First-principles data

1. amorphous SiO2 network, one CO molecule, at one supercell's bottleneck, ringed by 9 Si and 9 O atoms and centred 2.56 Å from the nearest atom of the empty host, with a closest C–O contact of 2.74 Å: r2SCAN on r2SCAN+rVV10 geometries (remark: not checked against measurements; a learned potential made the glass) barrier to permeation (highest point of the easiest path through the glass, relative to the free gas) 0.21 eV, barrier to diffusion (highest point of the easiest path through the glass, relative to the lowest site) 0.31 eV
2. low-k organosilicate glass (SiCOH) with a 2:3 CH3:Si ratio (Si27C18O45H54 supercell), one NH3 molecule, at the limiting aperture of a single model cell, centered 1.82 Å from the closest atom of the undeformed glass, with a nearest contact of 2.22 Å from diffusant H to network H: PBE0-D3(BJ) on r2SCAN+rVV10 geometries (remark: not checked against measurements; the glass is a bond-switching model) barrier to permeation (highest point of the easiest path through the glass, relative to the free gas) -0.07 eV, barrier to diffusion (highest point of the easiest path through the glass, relative to the lowest site) 0.34 eV
3. hydrogenated amorphous silicon nitride (SiN:H) with 20% H (modelled as Si44N62H26), one HF molecule, at one cell's bottleneck, in a ring of 7 Si and 7 N atoms, centred 0.88 Å from the nearest atom of the undisturbed glass, closest contact H to H 1.09 Å: r2SCAN on r2SCAN+rVV10 geometries (remark: not checked against measurements; the glass is a bond-switching model; for the intact gas, which may also react with the glass) barrier to permeation (highest point of the easiest path through the glass, relative to the free gas) 2.35 eV, barrier to diffusion (highest point of the easiest path through the glass, relative to the lowest site) 3.12 eV
4. amorphous SiCN:H with a hydrogen content of 39 at.% (simulation cell Si36N22C28H54), one Ne atom, diffusion bottleneck in a single cell, its center 2 Å from the closest atom of the guest-free glass, closest contact d(Ne–H) = 2.13 Å: r2SCAN on r2SCAN+rVV10 geometries (remark: not checked against measurements; the glass is a bond-switching model) barrier to permeation (highest point of the easiest path through the glass, relative to the free gas) 0.16 eV, barrier to diffusion (highest point of the easiest path through the glass, relative to the lowest site) 0.20 eV